DFT results

[r²SCAN] YHf₅N₆ (C2/m), (010) face, 9.6 Å thick film: near-Fermi-level density of states (DOS, window half-width ≈ 0.2 eV) = 0.426 states/eV per atom
[WC] Sc₂ZrZn (P4/mmm): near-Fermi-level density of states (DOS, window half-width ≈ 0.2 eV) = 1.107 states/eV per atom
[r2SCAN+SOC] HfAu₄Ga (Cmmm), (100) face, 9.8 Å thick film: near-Fermi-level density of states (DOS, window half-width ≈ 0.2 eV) = 0.407 states/eV per atom
[GGA-PBEsol] TiPdAu (I4mm): near-Fermi-level density of states (DOS, window half-width ≈ 0.2 eV) = 0.518 states/eV per atom, Fermi-surface average of vF = 3.625 10⁵ m/s, Hill shear modulus = 51.66 GPa, E_VRH = 141.8 GPa, C11 = 210.0 GPa, C12 = 194.1 GPa
[GGA-PBEsol] La₆Co₂N (C2/m), (110) face, 3.7 Å thick film: near-Fermi-level density of states (DOS, window half-width ≈ 0.2 eV) = 1.105 states/eV per atom
[GGA-PBEsol] Zr₄RuRh (P4/mmm), (101) face, 12.5 Å thick film: near-Fermi-level density of states (DOS, window half-width ≈ 0.2 eV) = 0.852 states/eV per atom
[HSE] VMo4 (C2/m), (001) surface, 8.0 Å film: near-Fermi-level density of states (DOS, window half-width ≈ 0.2 eV) = 0.535 states/eV per atom
[GGA-PBEsol] Ba₂AuCu (R3m), (112̄0) face, 6.8 Å thick film: near-Fermi-level density of states (DOS, window half-width ≈ 0.2 eV) = 0.735 states/eV per atom